{"formula": "K2AlF5 (dipotassium pentafluoroaluminate)", "sg": "#123", "case": "(101) slab, top layer 2 F, then KAl and, on the other side, top layer KF, then 2 F", "xc": "DFT (r2SCAN)", "average surface formation energy [J/m²]": 0.42, "offset of occupied surface levels above the VB edge [eV]": 0.41, "mean direction-averaged surface stress (tensile positive) [N/m]": 0.2}